With HSE06 on r²SCAN+rVV10 geometries, we obtain for the 16-formula-unit anatase TiO$_2$ cell containing 2 Sc_Ti and 1 oxygen vacancy (V_O) (Pm-symmetry configuration, lowest in energy of those found, stress σ = 0) (remark: not checked against measurements) a theoretical VBM–CBM gap of 3.84 eV.
With DFT (PBEsol), we obtain for (Mg, O)-codoped rock-salt AlN with 4.17% of the cations replaced by Mg and 4.17% of the anions by O (zero pressure, one Al$_{46}$Mg$_2$N$_{46}$O$_2$ SQS) (remark: the same calculation in HSE06 missed its lab check) a theoretical VBM–CBM gap (counting any defect levels) of 4.39 eV.
With HSE06 on r²SCAN+rVV10 geometries, we obtain for polar orthorhombic (Pca21) Hf$_{0.5}$Zr$_{0.5}$O$_2$ with Ba on 3.12% of the cation sites and compensating vacancies on 1.56% of the O sites (zero stress, one Zr$_{16}$Hf$_{15}$BaO$_{63}$ SQS supercell, coherent switching path through the t-phase) a theoretical VBM–CBM gap (at the transition state) of 5.36 eV.
With DD-PBE0 on r²SCAN+rVV10 geometries, we obtain for a coherent rutile TiO$_2$/ZrO$_2$ multilayer with periodic (101) stacking (alternating 1 and 1 cation planes, zero stress, space group Pc) (remark: not checked against measurements) a theoretical VBM–CBM gap of 4.00 eV.
With r²SCAN+rVV10, we obtain for rutile-structured TiO$_2$ with 2 indium substituted for titanium and 1 missing oxygen atom per 8 formula units (lowest-energy ordering found, stress-free Imm2 structure) (remark: not checked against measurements) a theoretical VBM–CBM gap of 2.71 eV.
Calculations on polar orthorhombic (Pca21) HfO$_2$ with Al on 6.25% of the cation sites and compensating vacancies on 1.56% of the O sites ((001) film, ε$_{xx}$ = ε$_{yy}$ = +1%, single SQS cell (Hf$_{30}$Al$_2$O$_{63}$), lowest unconstrained switching pathway found, 32 f.u. switched) with HSE06 on r²SCAN+rVV10 geometries yield a theoretical VBM–CBM gap (at the transition state) of 5.37 eV.
With HSE06 on r²SCAN+rVV10 geometries, we obtain for wurtzite Al0.67Sc0.33N with Y on 16.7% of the cation sites ((0001) film at +2% biaxial strain, one quasi-random Al24Sc16Y8N48 cell) (remark: this method missed its lab check) a theoretical VBM–CBM gap (counting any defect levels) of 3.38 eV.
Calculations on oxygen-deficient, strontium-doped ZrO$_2$ in the polar Pca21 structure (compensating vacancies on 3.12% of O sites, dopants on 6.25% of cation sites and filling adjacent cation layers one by one along the c axis) (polarization flipped uniformly in a stress-free Zr$_{30}$Sr$_2$O$_{62}$ cell, polar layers and nonpolar spacers trading roles) with HSE06 on r²SCAN+rVV10 geometries yield a theoretical VBM–CBM gap (at the transition state) of 4.72 eV.
With HSE06 on r²SCAN+rVV10 geometries, we obtain for polar orthorhombic (Pca21) Hf$_{0.5}$Zr$_{0.5}$O$_2$ with Ba on 3.12% of the cation sites and compensating vacancies on 1.56% of the O sites ((001) film, in-plane biaxial strain 0%, a single quasi-random Zr$_{16}$Hf$_{15}$BaO$_{63}$ configuration) (remark: not checked against measurements) a theoretical VBM–CBM gap (counting any defect levels) of 5.41 eV.
Calculations on Sr$_2$TiO$_4$:La,Sc (RP structure, 2 La_Sr and 2 Sc_Ti per 4 f.u.) (lowest arrangement found, stress-free, space group Pc) with DD-PBE0 on r²SCAN+rVV10 geometries (remark: not checked against measurements) yield a theoretical VBM–CBM gap of 5.02 eV.
With HSE06 on r²SCAN+rVV10 geometries, we obtain for yttrium and gadolinium co-doped monoclinic ZrO$_2$ (P21/c) on 6.25% and 6.25% of cation sites respectively, with 3.12% of O sites vacant for charge compensation (zero pressure, one Zr$_{28}$Y$_2$Gd$_2$O$_{62}$ SQS) (remark: not checked against measurements; 4f levels left out) a theoretical VBM–CBM gap (counting any defect levels) of 5.08 eV.
Calculations on wz-Al$_{0.75}$Sc$_{0.25}$N:Zn,Si with 2.08% Zn and 2.08% Si as percentages of all cation sites (0 GPa, one Al$_{34}$Sc$_{12}$SiZnN$_{48}$ quasirandom supercell, lowest of the unconstrained ferroelectric switching paths found, 48 formula units) with HSE06 on r²SCAN+rVV10 geometries yield a theoretical VBM–CBM gap (at the transition state) of 4.08 eV.
Calculations on wurtzite AlN alloyed with In at 8.33% of the cation sites ((0001) film, in-plane biaxial strain +1%, a single quasi-random Al$_{44}$In$_4$N$_{48}$ configuration) with DFT (r2SCAN) (remark: the same calculation in HSE06 missed its lab check) yield a theoretical VBM–CBM gap (counting any defect levels) of 3.86 eV.
Calculations on Si:HfO$_2$, monoclinic P21/c, with Si on 6.25% of cation sites and uncompensated V_O on 3.12% of O sites (zero pressure, one Hf$_{30}$Si$_2$O$_{62}$ SQS) with hybrid DFT (HSE06) (remark: not checked against measurements) yield a theoretical VBM–CBM gap (counting any defect levels) of 3.11 eV.
With hybrid DFT (HSE06), we obtain for tetragonal ZrO$_2$ in P42/nmc with Al at 6.25% and Sc at 6.25% of the cation sites and O vacancies at 3.12% of the O sites for charge neutrality (zero pressure, one Zr$_{28}$Al$_2$Sc$_2$O$_{62}$ SQS) (remark: not checked against measurements; the tetragonal cell is distorted, and is tetragonal only on average) a theoretical VBM–CBM gap (counting any defect levels) of 5.55 eV.
With HSE06 on r²SCAN+rVV10 geometries, we obtain for Hf$_{0.5}$Zr$_{0.5}$O$_2$ in the tetragonal P42/nmc structure with Ba replacing 6.25% of the cations, charge-balanced by vacancies on 3.12% of the O sites (zero pressure, one Hf$_{15}$Zr$_{15}$Ba$_2$O$_{62}$ SQS) (remark: not checked against measurements; the tetragonal cell is distorted, and is tetragonal only on average) a theoretical VBM–CBM gap (counting any defect levels) of 5.53 eV.